an O vacancy with added N near the interface of orthorhombic Hf0.5Zr0.5O2(100) on amorphous Al2O3, 0.7 Å into the amorphous Al2O3 from interface 1; DFT (r2SCAN) (remark: one site in one model; shallow levels aren't counted; the passivant doesn't stay bonded at the defect; the defect moves or rebonds away from this site; includes a wider rearrangement of the stack; a more oxidized form may be more stable); favored charge state at E$_{F}$ = E$_{V}$ of orthorhombic Hf$_{0.5}$Zr$_{0.5}$O$_{2}$: 5 e; stable charge q for E$_{F}$ at the CBM of orthorhombic Hf$_{0.5}$Zr$_{0.5}$O$_{2}$: -1 e
oxygen at an interstitial site near the junction of orthorhombic-phase Hf$_{0.5}$Zr$_{0.5}$O$_{2}$(100) and amorphous SiO$_{2}$, 0.5 Å into amorphous SiO$_{2}$ from interface 2, bonded to 1 O + 1 Zr at charge 0 and to 1 Hf + 1 Si + 1 Zr at charge -2; hybrid DFT (HSE06) (remark: one site in one model; shallow levels aren't counted); favored charge state at E$_{F}$ = E$_{V}$ of orthorhombic Hf$_{0.5}$Zr$_{0.5}$O$_{2}$: 0.00 e; stable charge q for E$_{F}$ at the CBM of orthorhombic Hf$_{0.5}$Zr$_{0.5}$O$_{2}$: -2 e